DFT results

[ωB97X-D3(BJ)] gaseous MnO2, name: manganese dioxide: Hirshfeld charge on the Mn atom = 0.63 e, Hirshfeld charge on each O atom = -0.31 e, Hirshfeld spin population on the Mn atom = 3.12, Hirshfeld spin population on each O atom = -0.06
[ωB97X-D3(BJ)] gaseous Mn(allyl)2, name: bis(allyl)manganese (remark: a ground state's spin is unsure): Hirshfeld charge on the Mn atom = 0.25 e, least positive Hirshfeld charge on one allyl ligand = -0.17 e, most positive Hirshfeld charge on one allyl ligand = -0.08 e, Hirshfeld spin population on the Mn atom = 3.10, lowest Hirshfeld spin population on one allyl ligand = -0.11, highest Hirshfeld spin population on one allyl ligand = 0
[ωB97X-D3(BJ)] gaseous Mn(OAc)2⁺, quintet, cation of: bis(acetato)manganese: Hirshfeld charge on the Mn atom = 0.77 e, Hirshfeld charge on each acetato ligand = 0.11 e, Hirshfeld spin population on the Mn atom = 3.89, Hirshfeld spin population on each acetato ligand = 0.06
[ωB97X-D3(BJ)] gaseous MnCp⁺, sextet, cation of: (cyclopentadienyl)manganese: Hirshfeld charge on the Mn atom = 0.83 e, Hirshfeld charge on the cyclopentadienyl ligand = 0.17 e, Hirshfeld spin population on the Mn atom = 4.63, Hirshfeld spin population on the cyclopentadienyl ligand = 0.37
[ωB97X-D3(BJ)] gaseous MnCl3, name: manganese trichloride: Hirshfeld charge on the Mn atom = 0.46 e, least positive Hirshfeld charge on one Cl atom = -0.17 e, most positive Hirshfeld charge on one Cl atom = -0.12 e, Hirshfeld spin population on the Mn atom = 3.81, lowest Hirshfeld spin population on one Cl atom = 0.04, highest Hirshfeld spin population on one Cl atom = 0.07
[ωB97X-D3(BJ)] gaseous Mn(EtCp)⁻, sextet, anion of: (ethylcyclopentadienyl)manganese: Hirshfeld charge on the Mn atom = -0.32 e, Hirshfeld charge on the ethylcyclopentadienyl ligand = -0.68 e, Hirshfeld spin population on the Mn atom = 4.90, Hirshfeld spin population on the ethylcyclopentadienyl ligand = 0.10
[ωB97X-D3(BJ)] gaseous MnCl(CO)2, name: dicarbonylchloromanganese: Hirshfeld charge on the Mn atom = 0.27 e, Hirshfeld charge on the Cl atom = -0.33 e, Hirshfeld charge on each carbonyl ligand = 0.03 e, Hirshfeld spin population on the Mn atom = 4.00, Hirshfeld spin population on the Cl atom = 0.12, Hirshfeld spin population on each carbonyl ligand = -0.06
[ωB97X-D3(BJ)] gaseous MnI(CO)5⁺, doublet, cation of: pentacarbonyliodomanganese: Hirshfeld charge on the Mn atom = 0.03 e, Hirshfeld charge on the I atom = 0.10 e, least positive Hirshfeld charge on one carbonyl ligand = 0.17 e, most positive Hirshfeld charge on one carbonyl ligand = 0.21 e, Hirshfeld spin population on the Mn atom = 0.76, Hirshfeld spin population on the I atom = 0.28
[ωB97X-D3(BJ)] gaseous MnOBr, name: bromooxomanganese: Hirshfeld charge on the Mn atom = 0.57 e, Hirshfeld charge on the O atom = -0.30 e, Hirshfeld charge on the Br atom = -0.27 e, Hirshfeld spin population on the Mn atom = 4.59, Hirshfeld spin population on the O atom = -0.69, Hirshfeld spin population on the Br atom = 0.10
[ωB97X-D3(BJ)] gaseous MnI(CO)2, name: dicarbonyliodomanganese: Hirshfeld charge on the Mn atom = 0.21 e, Hirshfeld charge on the I atom = -0.29 e, Hirshfeld charge on each carbonyl ligand = 0.04 e, Hirshfeld spin population on the Mn atom = 3.98, Hirshfeld spin population on the I atom = 0.12, Hirshfeld spin population on each carbonyl ligand = -0.05
[ωB97X-D3(BJ)] gaseous MnI(CO)2⁺, sextet, cation of: dicarbonyliodomanganese: Hirshfeld charge on the Mn atom = 0.52 e, Hirshfeld charge on the I atom = -0.06 e, Hirshfeld charge on each carbonyl ligand = 0.27 e, Hirshfeld spin population on the Mn atom = 4.62, Hirshfeld spin population on the I atom = 0.22, Hirshfeld spin population on each carbonyl ligand = 0.08